{"compound": "non-crystalline InGaZnO4 formed by cooling at 3 kelvin per picosecond", "system": "O atom (bonded to 2 In and 1 Zn; 3.16 Å from the defect) at interstitial H (charge -1; as a hydroxyl; nearest metals Ga at 2.5 Å, Zn at 2.5 Å, In at 2.6 Å, In at 2.6 Å and Zn at 3.3 Å)", "method": "HSE06 on r2SCAN geometries", "remark": "such values missed their lab check; a learned potential made the glass; it may ionize in a larger cell; metals trap two of the electrons, and in HSE06 such forms are almost never as stable as charge +1", "¹⁷O QCC (C_Q) [MHz]": 4.35}